Calculated properties

According to r2SCAN shifted to the HSE06 gap, AcCuTeO6 (P312) has a direct-transition absorption onset at α = 1 × 10⁴ cm⁻¹ of 2.94 eV, a theoretical optical absorption onset relative to Eg of 0.08 eV, a direct-transition absorption onset at α = 10 × 10⁴ cm⁻¹ of 3.10 eV, a direct optical absorption coefficient α at λ = 589 nm of 0.00 per μm and an ideal solar cell efficiency for a 0.5 μm thick absorber with direct absorption only of 4.8 %.
At the r2SCAN shifted to the HSE06 gap level, RbH₂PO₄·H₂O (#14) shows a direct-transition absorption onset at α = 1 × 10⁴ cm⁻¹ of 7.89 eV, a theoretical optical absorption onset relative to Eg of 0.71 eV, a direct-transition absorption onset at α = 10 × 10⁴ cm⁻¹ of 8.93 eV, a direct optical absorption coefficient α at λ = 589 nm of 0.00 per μm and an ideal solar cell efficiency for a 0.5 μm thick absorber with direct absorption only of 0.0 %.
According to r2SCAN+rVV10 shifted to the HSE06 gap, W(PO4)2 (P-3m1) has a direct-transition absorption onset at α = 1 × 10⁴ cm⁻¹ of 3.11 eV, a theoretical optical absorption onset relative to Eg of 0.01 eV, a direct-transition absorption onset at α = 10 × 10⁴ cm⁻¹ of 3.46 eV, a direct optical absorption coefficient α at λ = 589 nm of 0.00 per μm and an ideal solar cell efficiency for a 0.5 μm thick absorber with direct absorption only of 3.2 %.
At the r2SCAN shifted to the HSE06 gap level, fluornatrocoulsellite (Na₃CaMg₃AlF₁₄) shows a direct-transition absorption onset at α = 1 × 10⁴ cm⁻¹ of 9.40 eV, a theoretical optical absorption onset relative to Eg of 0.06 eV, a direct-transition absorption onset at α = 10 × 10⁴ cm⁻¹ of 10.12 eV, a direct optical absorption coefficient α at λ = 589 nm of 0.00 per μm and an ideal solar cell efficiency for a 0.5 μm thick absorber with direct absorption only of 0.0 %.